Compound  Space group  Case  Functional  Remark  Result
a free-standing (101) film of 8 cation layers cut from polar orthorhombic (Pca21) ZrO2  -  polar axis c, with 3 × (O replaced by NH) on each face per 37 Å² cell  r2SCAN+rVV10  not checked against measurements; it may have no barrier to the lower form; sensitive to the arrangement of H; only metastable; the k-mesh can miss a band edge  ionisation energy of the positively polarised face 3.94 eV; IP on the negative side of the polarization 5.48 eV; EA (positive polar face) 1.21 eV; E_vac − E_CBM at the negative polar face 2.75 eV; calculated band gap (counting any surface states) 2.73 eV
amorphous Ga-Zn oxide (Ga:Zn = 5:1)  -  Ga atom (with a share of the trapped electrons; neighbours O at 1.88, 1.91 and 1.96 Å; nearest metal Zn at 2.36 Å; 3.47 Å from the defect) at interstitial H (charge -1; as a hydroxyl; nearest metals Zn at 2.2 Å, Ga at 2.6 Å, Ga at 2.7 Å, Ga at 2.8 Å and Ga at 2.9 Å)  LAK on r2SCAN geometries  such values missed their lab check; a learned potential made the glass; metals trap two of the electrons; includes a lasting rearrangement of the glass  ⁷¹Ga quadrupole coupling constant (C_Q) -30.9 MHz; asymmetry parameter of the nuclear quadrupole interaction 0.26
Sb₂Te₃ (antimony telluride)  -  tellurium recoil atom, tetradymite, CN = 3 (Sb), 140-atom cell, T = 0 K, r2SCAN+rVV10 cell parameters, knock-on direction ≈3° off [0001̄] and 121° off the line to a bonded neighbour, straight path missing the Sb atom 4.8 Å ahead by 2.2 Å  r2SCAN molecular dynamics  -  peak displacement of the struck atom (6.91 eV recoil) 3.18 Å; peak displacement of the struck atom (8.29 eV recoil) 3.64 Å; peak displacement of the struck atom (9.95 eV recoil) 4.02 Å; peak displacement of the struck atom (10.9 eV recoil) 4.94 Å; peak displacement of the struck atom (11.9 eV recoil) 5.63 Å
F-doped amorphous Ga-Zn-O (one F_O, Ga:Zn = 1:5)  -  in place of an O atom that was bonded to four Zn atoms at 1.96, 2.00, 2.02 and 2.03 Å  DFT-HSE06  a learned potential made the glass; not checked against measurements; one site in one model  Fermi level, counted upwards from the conduction band minimum, at which the ion takes two electrons and parts into a neutral O vacancy and a distant ion (charge +1) 0.22 eV
H2O2 adsorbed on Rh(111) precovered with 1.9 (EtCp) per nm²  -  1.57 nm² cell  RPBE//rev-vdW-DF2  the same calculation in rev-vdW-DF2 missed its lab check on clean surfaces; an adsorbed state may be short-lived; the clean surface's cell may differ in width  change in adsorption energy relative to the clean surface (positive = weaker binding) -0.21 eV
a-GaZnO (Ga:Zn = 1:1)  -  Zn atom (bonded to 4 O; 2.57 Å from the defect) at interstitial H (charge +1; as a hydroxyl; nearest metals Ga at 2.4 Å, Zn at 2.6 Å, Ga at 2.7 Å, Zn at 2.9 Å and Ga at 3.1 Å)  LAK on r2SCAN geometries  such values missed their lab check; a learned potential made the glass  ⁶⁷Zn quadrupole coupling C_Q (eQV_zz/h) 7.1 MHz
β-Ga2O3  C2/m  In on Ga's site next to interstitial O, in its lowest form at each charge  DD-r2SCAN  the pair may not be bound; not checked against measurements  lowest principal value of the force dipole tensor at defect charge q = 0 (positive when it dilates the crystal) 14.9 eV; intermediate eigenvalue of the elastic dipole tensor in charge state 0 (positive for lattice expansion) 21.0 eV; highest principal component of the elastic dipole tensor, P_max (charge state 0, positive for expansion of the host) 22.3 eV
aqueous H₂O₂–HCl oxidation of the Si–H bond of SiH₂(GeH₃)–H as a molecular model of SiGe  -  one-step oxidation mechanism, with 3 additional explicit waters, etchant as a preformed complex at 1 M  r2SCAN-D4/SMD//B3LYP-D4  this method missed its lab check  ΔG‡ at 25 °C (maximum rise in G from the reactants or any prior minimum) 86.1 kJ mol⁻¹; log10(k_Eyring/s⁻¹) per bond at 25 °C with 1 mol/L pre-associated etchant -2.3
Al₂Sc  Fd3̄m, No. 227  unsupported (111) film with a thickness of 0.65 nm, made, slab of 5 atomic layers cleaved to leave Al 1.64 Å above the underlying Sc plane on each face  DFT-r2SCAN  not checked against measurements  formation energy per atom relative to the bulk compound at 0 K (chemical potential of excess atoms taken from aluminum metal) 0.331 eV/atom; excess energy per unit nominal surface area at 0 K with metallic aluminum as the reference for surplus atoms 0.97 J m-2
am-InGaZnO₄ with a surface OH concentration of 6.9 per nm²  -  N atom (in C12H33HfN4; bonded to 2 C and Hf; one of 2 alike) of reacted Hf(NEtMe)4 (turned into C12H33HfN4 (with H from the slab, on Ga and O)), coverage = 0.43/nm2  HSE06 ΔSCF on r2SCAN+rVV10 geometries  its lab check passed, but had no case like this; one small patch, and a learned potential made the glass; the surface is metastable, as it has a lower form; other products may be lower  N 1s binding energy (referenced to the vacuum level of the adsorbate-free surface, calibrated to one measured line) 402.08 eV
NiAl (nickel monoaluminide)  Pm3̄m, No. 221  rearranged defect that started as H on the Al site  RPBE  not checked against measurements; a host atom left its site as it relaxed  ΔEf relative to the most stable H site (Ni-rich limit set by E_f = 0 for a native defect) 0.55 eV; ΔEf relative to the most stable H site (Al-rich limit set by E_f = 0 for a native defect) 1.78 eV; relative formation energy of H (most stable site = 0) at chemical potentials midway between the two limits 1.00 eV
hexagonal lanthanum oxide  -  Pt_{La} defect, at the chemical-potential limit giving the lowest formation energy, Δμ(Pt) = -0.49 eV, Δμ(La) = -7.53 eV (elemental references)  r2SCAN with HSE06 band edges  not checked against measurements  charge-state +5 formation energy (EF at the VB maximum) -3.17 eV; charge-state +4 formation energy (EF at the VB maximum) -2.62 eV; charge-state +3 formation energy (EF at the VB maximum) -1.75 eV; charge-state +2 formation energy (EF at the VB maximum) -1.07 eV; charge-state +1 formation energy (EF at the VB maximum) -0.04 eV; charge-state 0 formation energy (EF at the VB maximum) 1.87 eV
gas-phase ion-pair formation e⁻ + CoCp(C2Me2)(CO) → CoCp(CO)⁻ + MeC≡CMe⁺ + e⁻  -  C2Me2: 2-butyne  ωB97M-V//ωB97X-D3(BJ)  not checked against measurements; the double hybrid and the other functionals disagree; spin-contaminated  0 K thermochemical threshold energy 9.11 eV
OH-terminated α-cristobalite SiO₂(101) with 4.9 OH nm⁻² as single silanols  -  reaction Si-O-H* + AlMe3 → Si-O-AlMe2* + CH4 (next cycle's ligand exchange; following O-H* + SiCl4 → O-SiCl3* + HCl and then O-SiCl3* + H2O → O-SiCl2(OH)* + HCl and then O-SiCl2(OH)* + H2O → O-SiCl(OH)2* + HCl and then O-SiCl(OH)2* + H2O → O-Si(OH)3* + HCl; the grafted Si is bonded to one O of the surface), calculated in a cell of 1.63 square nanometers  transition-state theory on HSE06-D3(BJ)//r2SCAN+rVV10  r2SCAN+rVV10 missed its lab check on barriers  log10(kf/s⁻¹) at 100 °C starting from the adsorbed pre-reaction complex 7.3; log10(kf/s⁻¹) at 200 °C starting from the adsorbed pre-reaction complex 8.6; log10(kf/s⁻¹) at 300 °C starting from the adsorbed pre-reaction complex 9.4; log10(kf/s⁻¹) at 400 °C starting from the adsorbed pre-reaction complex 10.0
atomic Cl adsorbate on Si-terminated tetragonal WSi₂(112) with a preadsorbed Cl density of 4.8 per nm²  -  1.24 nm² of surface per periodic cell  rev-vdW-DF2  the surface itself rearranges  shortest Cl–Si bond length between adsorbate and surface 2.20 Å; shortest Cl–W bond length between adsorbate and surface 2.55 Å
Ta₂Si (ditantalum silicide)  I4/mcm, No. 140  suspended 0.84 nm diameter [110]-oriented nanowire, modeled as a periodic Ta₂₀Si₁₀ cell of 30 atoms  PBEsol on rescaled r2SCAN geometries  partly reconstructed from the ideal cut  density of states at the Fermi level 0.702 states/(eV atom)
the reaction Al(C2H5)2Cl* → Al(C2H5)2* + Cl* on Al-terminated D023-ZrAl3(110)  -  -  rev-vdW-DF2  this method missed its lab check; a reactant or product has no intact minimum  activation energy from the adsorbed reactant 0.13 eV; apparent activation barrier, referenced to the gas-phase reactant -1.51 eV
reaction Ru(Me-amd)2(CO)2* → Ru(Me-amd)(CO)2* + Me-amd* on Ru(10-15) precovered with 5.9 O per nm²  -  1.69 nm² cell, Me-amd: N,N'-dimethylacetamidinate  rev-vdW-DF2  the layer rearranges into a higher form than its reference, and a lower one may exist; the search may have missed a lower arrangement of the layer  breaking Ru-N bond distance at the TS 2.55 Å; magnitude of the imaginary vibrational wavenumber at the saddle point, slab kept rigid 60 cm^-1; net Bader charge of the adsorbate at the transition state -0.48 e; ZPVE correction to the forward barrier height -0.01 eV
MoOF₄ on B-precovered Mo(110) (23.2 B/nm²)  -  1.12 nm² of surface per periodic cell  r2SCAN+rVV10//rev-vdW-DF2  the same calculation in rev-vdW-DF2 missed its lab check on clean surfaces  ΔE_ads (negative for stable adsorption) -0.78 eV
layered hexagonal phase of AlN with zirconium on 6.25% of the cation sites and a compensating cation-vacancy concentration of 2.08% of those sites, constrained to stay flat  -  epitaxial constraint: wurtzite-phase (0001), biaxial strain -1%, single quasirandom configuration, Al₄₄Zr₃N₄₈  r2SCAN+rVV10  -  effective coordination of Al atoms 3.4; d_mean(Al), bond length 1.813 Å; effective coordination of Zr atoms 4.1; d_mean(Zr), bond length 2.012 Å; effective coordination of N atoms 3.3; d_mean(N), bond length 1.821 Å
TaI₅* → TaI₄* + I* step on Si-terminated TaSi₂(101̄2) at a N(CH₃)₂ precoverage of 3.9 nm⁻²  -  1.53 nm² of surface per periodic cell  rev-vdW-DF2  this method missed its lab check on clean surfaces' barriers; the surface itself rearranges  apparent activation barrier, referenced to the gas-phase reactant -0.39 eV
2H-aluminum nitride  -  V_{N}-Zn_{Al} pair, charge +1, spin 1/2, about Cs symmetry, nucleus: Al with 4 N at 1.88 to 1.91 Å, 2.99 Å from the atom with the most spin, mean of 2 alike  PBEsol on HSE06 geometries  -  ²⁷Al CQ -2.78 MHz; N↑ − N↓ in the atom's Voronoi cell 0.003 electrons
dissociation of adsorbed AlCl₃ into adsorbed AlCl₂ and Cl on the F-covered, Al-terminated Al₃Ti(110) surface (15.0 F nm⁻²)  -  1.4 nm² of surface per periodic cell  harmonic transition-state theory on RPBE//rev-vdW-DF2  the saddle has no imaginary mode on a rigid slab; the surface itself rearranges; counts from the reactant's rearranged layer; may include a further rebuilding of the surface; any barrier to entering the layer is left out; may be too fast, as any rise to the separated fragments isn't counted  log10(reaction probability per collision from the gas) at 300 °C, site blocking by the layer ignored -6.0
reaction Cu(CH3CH(CH2)CH3)* → Cu(CH3C(CH2)CH3)* + H* on Al/Cu-terminated θ-CuAl2(101)  -  -  r2SCAN+rVV10//rev-vdW-DF2  this method puts whole depositions too far uphill; a bond is so stretched that an adsorbate may be little more than its pieces  surface reaction energy ΔE, each adsorbate in its own cell 0.11 eV